First-principles data

bare Cu(100) slab, Al atom (in C2H6Al; bonded to 2 C, and to 4 Cu of the surface) of the adsorbed product of the step AlMe3 → AlMe2* + Me*, at a coverage of 0.99/nm² by PBEsol ΔSCF on r2SCAN+rVV10 geometries (remark: its lab check passed, but had no case like this; its calibration, in a metal, may not carry over; the product may have lower forms) → Al 2p3/2 core-level binding energy relative to E<sub>F</sub> (calibrated against one experimental peak) 72.39 eV
orthorhombic IrSi (iridium monosilicide) [#62], vacancy-assisted silver migration, replacing iridium, paired with an iridium vacancy, b the shortest and c the longest axis by RPBE on r2SCAN geometries (remark: the same calculation in r2SCAN missed its lab check; an upper bound) → activation energy of diffusion at a fixed vacancy concentration 2.87 eV
alpha-Al2O3 [R-3c], Hf on Al's site next to N on O's site, charge -1, spin 1/2, about C1 symmetry, nucleus: Al with 6 O at 1.85 to 2.00 Å, 3.46 Å from the atom with the most spin by HSE06 hybrid DFT (remark: the isotropic part lacks core polarization) → a<sub>iso</sub>(²⁷Al) 22.6 MHz, axial part b of the aluminum-27 hyperfine interaction (A∥ = A<sub>iso</sub> + 2b) 1.32 MHz
aqueous conversion of [Ge(H2PO4)(OH)(H2O)] (trigonal pyramidal, singlet, ligand bound by 1 phosphoryl O, protonated at phosphoryl O ×2) to [Ge(HPO4)(H2O)] (trigonal pyramidal, singlet, ligand bound by 2 phosphoryl O, protonated at phosphoryl O), balanced by liquid water; ligand, in any protonation state: phosphate by ωB97M-V/SMD//B3LYP-D4 with no outer waters (remark: not checked against measurements) → ΔG° at 25 °C 23.7 kJ/mol
SiO2 on the polar faces of 4H-SiC (model 4), O atom (bonded to 2 Si at 1.64 to 1.66 Å with an angle of 129°; 4.9 Å from the defect's centre; 1.0 Å into the amorphous SiO2 from the interface at the Si face (0001) of 4H-SiC) at a regular C-C bond with added 2 H (charge 0; 0.6 Å into the 4H-SiC from the interface at the Si face (0001) of 4H-SiC) in a stack by HSE06 ΔSCF (remark: atoms' shifts narrowly missed their lab check; one small model of the interface; the named bond stays whole, and another breaks) → O 1s binding energy shift with respect to the same atom without the defect 0.00 eV
amorphous In-Ga-Zn-O (In:Ga:Zn = 1:4:1), O atom (bonded to 1 In and 2 Zn; 3.90 Å from the defect) at an O vacancy holding two H (charge 0; as two H on metals; the missing O was bonded to 2 Ga and 1 Zn; nearest metals Ga at 1.8 Å, Ga at 2.4 Å, Zn at 2.6 Å, Ga at 3.0 Å and Ga at 3.6 Å) by HSE06 on r2SCAN geometries (remark: such values missed their lab check; a learned potential made the glass; includes a lasting rearrangement of the glass) → NQCC C_Q for ¹⁷O 4.37 MHz
surface reaction Al(acac)Cl(ads) → Al(acac)(ads) + Cl(ads) on RuAl(110) (Al/Ru-terminated), acac: acetylacetonate by r2SCAN+rVV10//rev-vdW-DF2 (remark: the same calculation in rev-vdW-DF2 missed its lab check; the slab's lower magnetic state isn't used) → E<sub>TS</sub> − E<sub>IS</sub>, with the adsorbed reactant as initial state 0.65 eV
Ir(C<sub>2</sub>H<sub>4</sub>)<sub>2</sub>(acac)* → Ir(C<sub>2</sub>H<sub>4</sub>)<sub>2</sub>* + acac* on Ir(100), acac: acetylacetonate by rev-vdW-DF2 (remark: this method puts whole depositions too far uphill; a bond is so stretched that an adsorbate may be little more than its pieces) → ΔE<sub>r</sub> (each adsorbed species calculated separately) -1.17 eV
formation of CH<sub>3</sub>CHOH* and H* from CH<sub>3</sub>CH<sub>2</sub>OH* on the Rh(111) slab with Cp preadsorbed at a surface density of 1.9 nm⁻², surface cell area 1.57 nm² by optB88-vdW//rev-vdW-DF2 (remark: the same calculation in rev-vdW-DF2 missed its lab check on clean surfaces' barriers; it binds differently on the clean surface; the clean surface's cell may differ in width) → ΔΔE_TS (covered − clean, each vs. gas phase) 0.05 eV
amorphous In-Ga oxide (In:Ga = 3:1), O atom (bonded to 3 In; 2.71 Å from the defect) at an O vacancy (charge 0; the missing O was bonded to 4 In; nearest metals In at 1.7 Å, In at 2.2 Å, In at 2.4 Å, In at 2.8 Å and In at 3.3 Å) by LAK on r2SCAN geometries (remark: such values missed their lab check; a learned potential made the glass; it may ionize in a larger cell) → NQCC C_Q for ¹⁷O 4.43 MHz
TiSi [Pnma], Ir migration by the vacancy mechanism, on Si's site, paired with a vacancy of Si, axes b < c < a by r2SCAN meta-GGA (remark: not checked against measurements; an upper bound; activation energies built on it missed their lab check) → activation energy for migration in the [010] direction 3.02 eV, upper bound on the migration barrier for three-dimensional diffusion 3.32 eV, highest transition-state energy among the impurity hops, referenced to the ground-state impurity–vacancy complex 3.02 eV
baddeleyite (zirconia), Sc<sub>Zr</sub>-Cl<sub>O</sub> pair, charge +1, spin 1/2, on the O site with 3 Zr at a mean 2.09 Å, about C1 symmetry, nucleus: Zr with 7 O at 2.06 to 2.26 Å, 2.26 Å from the atom with the most spin by DD-PBE0 on HSE06 geometries (remark: this charge is never the stable one) → e²qQ/h (⁹¹Zr) -27.9 MHz, Voronoi spin population of the atom -0.007 electrons